Computed values

formula	space group	case	method	remark	result
α-quartz SiO2	P3221	B on Si's site next to interstitial Na, charge -1, spin 1/2, about C1 symmetry, nucleus: B with 4 O at 1.44 to 1.51 Å, part of the defect, 5.3 Å from the atom with the most spin	PBEsol on HSE06 geometries	this charge is never the stable one	isotropic ¹¹B hyperfine coupling constant 0.22 MHz; A_dip(¹¹B) (A∥ = A_iso + 2A_dip) 0.14 MHz; ¹¹B quadrupolar coupling constant CQ -0.68 MHz; ∫(ρ↑ − ρ↓) dV over the atom's Voronoi cell 0.000 electrons
monoclinic HfO2	P21/c	Sc on Hf's site next to interstitial H, charge -1, spin 1/2, about C1 symmetry, nucleus: O with 1 H at 0.99 Å, 1 Sc at 2.12 Å and 2 Hf at 2.19 to 2.21 Å, 2.19 Å from the atom with the most spin	r2SCAN on HSE06 geometries	this charge is never the stable one; in a test radical the isotropic part was over 25% off the all-electron value	isotropic ¹⁷O HFCC -40.6 MHz; A_dip(¹⁷O) (A∥ = A_iso + 2A_dip) -9.15 MHz
corundum (aluminum(III) oxide)	-	N–Zr complex (N_O–Zr_Al), charge -1, spin 1/2, about C1 symmetry, nucleus: O with 3 Al at 1.81 to 2.04 Å and 1 Zr at 2.22 Å, 2.22 Å from the atom with the most spin	r2SCAN on HSE06 geometries	in a test radical the isotropic part was over 25% off the all-electron value	isotropic ¹⁷O HFCC -13.4 MHz; A_dip(¹⁷O) (A∥ = A_iso + 2A_dip) -3.67 MHz
the gas-phase ligand exchange SiBr4 + GeH4 → SiHBr3 + GeH3Br	-	-	ωB97X-D3(BJ)	-	entropy change of the reaction at 298 K and 1 bar 31.4 J/(mol K); ΣZPE(products) − ΣZPE(reactants) 5.1 kJ/mol
indium adatom on tantalum (100)	-	-	r2SCAN+rVV10	-	shortest interatomic distance to Ta at the top of the lowest hopping barrier 2.81 angstrom; zTS − z_top(clean) for the lowest-barrier hop 2.09 angstrom; net Bader charge at the saddle point of the lowest-energy hopping path -0.20 e; abs(μ_spin) on the adatom (Hirshfeld, easiest-hop saddle) 0.00 Bohr magnetons
wurtzite gallium mononitride	-	Cd–Mg complex (Cd_Ga–Mg_Ga), net spin 2 μB at charge 0 and 1 μB at charge -1	DD-r2SCAN	from an extrapolated curve; such values missed their lab check	E_rel (q = 0, from the q = -1 geometry) 0.31 eV; Huang–Rhys factor in charge state 0, starting from the geometry of charge state -1 7.3
perovskite SrHfO3 with 1 In for Hf and 1 F for O in 8 formula units	-	lowest arrangement found, stress-free, space group P1, pseudocubic axes a ≤ b ≤ c	PBEsol on r2SCAN+rVV10 geometries	this method missed its lab check	ion-clamped dielectric constant in the a direction 4.35; ε^∞_bb 4.35; high-frequency dielectric constant along c 4.26
w-aluminium nitride	-	Si–vacancy complex (Si_Al–v_N), net spin 1 μB at charge -1 and 0 μB at charge -2, in a metastable form at charge -1	DD-r2SCAN + one-dimensional multiphonon theory with HSE06 coupling	one charge is never the lowest (negative U); such values missed their lab check badly, and real capture can be far faster	electron trapping cross-section at room temperature, direct multiphonon mechanism, trap charge -1 before capture 3.7e-19 cm²
Si-Si bond cleavage in SiF3-Si(OH)3 (a cluster model of silicon) by HF2⁻ in aqueous solution	-	3 further explicit waters, etchant at 1 mol/L, associative path	ωB97M-V/C-PCM//B3LYP-D4	this method missed its lab check; the change with temperature is unreliable	log10 of the reaction rate per bond in 1/s from the Eyring equation at 80 °C with 1 M etchant 5.7
amorphous In-Ga-Zn oxide (In:Ga:Zn = 5:1:3)	-	O atom (bonded to 2 In, 1 Ga and 1 Zn; 2.69 Å from the defect) at an O vacancy with one H 3.8 Å away (charge -1; as H on metal; the missing O was bonded to 1 Ga and 2 Zn; the metals nearest to the vacant site are In at 1.6 Å, In at 1.8 Å, Zn at 1.9 Å, Zn at 3.5 Å and In at 3.6 Å)	HSE06 on r2SCAN geometries	such values missed their lab check; a learned potential made the glass; it may ionize in a larger cell; metals trap two of the electrons, and in HSE06 such forms are almost never as stable as charge +1	¹⁷O QCC (C_Q) -3.41 MHz
the reaction Rh(cod)(Cp)* → Rh(cod)* + (Cp)* on Rh(111) precovered with 7.6 CO per nm²	-	1.57 nm² cell, cod: 1,5-cyclooctadiene	optB88-vdW//rev-vdW-DF2	the same calculation in rev-vdW-DF2 missed its lab check on clean surfaces' barriers; the path may rise further; only an estimate, as no saddle converged	energy barrier for the surface reaction from the adsorbed initial state 0.35 eV
HCHO(ads) → HCO(ads) + H(ads) on Ru(0001) with 1.3 nm⁻² of preadsorbed 1,5-cyclooctadiene	-	1.59 nm² cell, cod: 1,5-cyclooctadiene	rev-vdW-DF2	not checked against measurements	surface reaction energy ΔE, each adsorbate in its own cell -0.39 eV
a Si dangling bond (backed by two O and one Si) with added S near the interface of SiO2 on Si0.75Ge0.25(110) strained to Si	-	1.4 Å into the amorphous SiO2 from interface 1	HISS	one site in one model; a metastable level in HSE06; a lower structure may be missing; the passivant also bonds to other atoms; the same calculation in HSE06 missed its lab check	(+1/0) charge transition level above the VBM of Si0.75Ge0.25 0.30 eV
gaseous CaO	-	name: calcium monoxide	binary-encounter-Bethe (BEB) theory on G0W0 levels//ωB97X-D3(BJ)	not checked against measurements	peak position of the electron-impact ionization cross section 53 eV
monoclinic zirconium(IV) oxide	P21/c	Cl–vacancy complex (Cl_O–v_O), charge +2, spin 1/2, on the O site with 3 Zr at a mean 2.09 Å and the O site with 3 Zr at a mean 2.09 Å, about C1 symmetry, nucleus: Zr with 6 O at 2.05 to 2.27 Å, with the most spin	HSE06 hybrid DFT	-	∫(ρ↑ − ρ↓) dV over the atom's Voronoi cell 0.241 electrons; PAW-sphere s spin population of the atom 0.018 electrons; local p-channel spin population (PAW-sphere projection) 0.006 electrons; d-orbital spin population in the atom's PAW sphere 0.104 electrons; Nf↑ − Nf↓ in the atom's PAW sphere 0.001 electrons
reaction Ta((CH3)3CN)(N(CH3)2)3(g) + 2 SiH2Cl2(g) → TaSi2(s) + CH3C(CH2)CH3(g) + 2 CH3NCH2(g) + 2 HCN(g) + 7/2 H2(g) + 4 HCl(g)	-	-	ωB97M(2) with measured sublimation enthalpies and rev-vdW-DF2's formation energy of the solid	the same calculation in ωB97M-V missed its lab check	ΔrH(298 K) 8.67 eV